Calculated properties

DFT-r2SCAN run on ZrMoO4 (Cmmm), (100) surface, 13.4 Å film finished: net magnetic moment = 0.33 μB per atom
DFT-r2SCAN run on CoIn2, (101) film, about 8 Å thick, with Fe for the outermost Co finished: net magnetic moment = 0.55 μB per atom
DFT-PBEsol run on DyAgTe2 (P-421m) finished: net magnetic moment = 1.23 μB per atom
DFT-PBEsol run on ZrVSb, slab model of the (100) surface, about 8 Å thick (on the ordered crystal's own axes), with P for the outermost Sb (remark: doubtful) finished: net magnetic moment = 0.14 μB per atom
r2SCAN+rVV10 run on CuMoO4 (Cmcm), (100) surface, 8.4 Å film (remark: doubtful) finished: net magnetic moment = 0.14 μB per atom
HISS run on Hf2TaNbCr2N6 (C2) finished: net magnetic moment = 0.49 μB per atom
DFT-PBEsol run on PdPt2Ni5 (Cmmm) finished: net magnetic moment = 0.53 μB per atom
rMS-RPBEl run on Ba2NiB2O6 (C2/m), (100) surface, 12.3 Å film finished: net magnetic moment = 0.18 μB per atom
DFT-HSE06 run on Ru2CoAl2 (I4/mmm) finished: net magnetic moment = 0.60 μB per atom
r2SCAN+D3(BJ) run on V2Sn3S10 (C2/m) finished: net magnetic moment = 0.13 μB per atom
optPBE-vdW run on RhCo2(1 0 0) (P4/nmm), 10.3 Å film finished: net magnetic moment = 1.19 μB per atom
SCAN+rVV10 run on V3CrSe8 (R-3m) finished: net magnetic moment = 0.45 μB per atom
DFT-HSE06 run on MgLa2IrO6, slab model of the (010) surface, about 8 Å thick, with Se for the outermost O finished: net magnetic moment = 0.03 μB per atom
DFT (LDA) run on CsKNiCl5 (Imm2) finished: net magnetic moment = 0.12 μB per atom
DFT-r2SCAN run on KVF2Cl2 (P4/mmm) finished: net magnetic moment = 0.33 μB per atom
r2SCAN+D3(BJ) run on PuBr3-type NdBr3 finished: net magnetic moment = 0.75 μB per atom
rVV10 run on Ni3Sn-type UPt3(0001), 7.4 Å film finished: net magnetic moment = 0.41 μB per atom
DFT-PBEsol run on LiTl2TiCl6, slab model of the (10-10) surface, about 12 Å thick (on the ordered crystal's own axes), with I for the outermost Cl finished: net magnetic moment = 0.10 μB per atom
DFT-HSE06 run on FeSn, slab model of the (10-11) surface, about 8 Å thick, with In for the outermost Sn finished: net magnetic moment = 1.37 μB per atom
DFT-r2SCAN run on Heusler NbCo2Al(1 1 0) (Fm-3m), 6.3 Å film finished: net magnetic moment = 0.27 μB per atom
DFT-HSE06 run on Rb2ReBr6 (Fm-3m) (remark: not the ground state) finished: net magnetic moment = 0.33 μB per atom
DFT (LDA) run on CoPtNi5(11-20) (R3m), 6.4 Å film finished: net magnetic moment = 0.78 μB per atom
optPBE-vdW run on TbB6(1 1 1) (Pm-3m), 9.4 Å film finished: net magnetic moment = 0.83 μB per atom
DFT-HSE06 run on HfZrIrCo (F-43m) (remark: not the ground state) finished: net magnetic moment = 0.45 μB per atom
DFT-PBEsol run on Tb2Ni2Sn(1 0 0) (P4/mbm), 3.6 Å film finished: net magnetic moment = 2.35 μB per atom
optPBE-vdW run on AgCuF6(10-10) (R-3), 6.1 Å film finished: net magnetic moment = 0.12 μB per atom
r2SCAN+rVV10 run on Mn2Ta2O7 (C2/m) (remark: not the ground state) finished: net magnetic moment = 0.91 μB per atom
DFT-PBEsol run on SrV3O8(1 1 0) (C2/m), 14.0 Å film finished: net magnetic moment = 0.08 μB per atom
DFT (LDA) run on Zr6Ti3VAg2 (I4mm) finished: net magnetic moment = 0.00 μB per atom
DFT-HSE06 run on Rb2CrCl4 (I4/mmm) finished: net magnetic moment = 0.57 μB per atom
HSE12 run on Ag2Cu3, slab model of the (101) surface, about 8 Å thick, with Ti for the outermost Ag finished: net magnetic moment = 0.31 μB per atom
DFT-PBEsol run on Fe4CoAl, (110) film, about 8 Å thick, with Sn for the outermost Al finished: net magnetic moment = 1.81 μB per atom